Computed values

When the (100) surface of BaCdPF (space group P4/nmm) (8.6 Å film) is calculated with BLYP (remark: doubtful: it includes the strain energy of another functional's geometry), the surface energy per unit area is 0.6 J/m².
We ran PBE on the (0001) surface of Pt2Ga3 (space group P-3m1) (10.4 Å film) (remark: doubtful: it includes the strain energy of another functional's geometry) and found that its surface energy per unit area is 0.9 J/m².
We ran PBE on lithium manganese arsenate (100) (space group I-4, #82) (5.0 Å thin film) and found that its surface energy per unit area is 0.5 J/m².
When the (10-10) surface of breithauptite (NiSb) (space group P63/mmc) (10.3 Å film) is calculated with PBE, the surface energy per unit area is 0.8 J/m².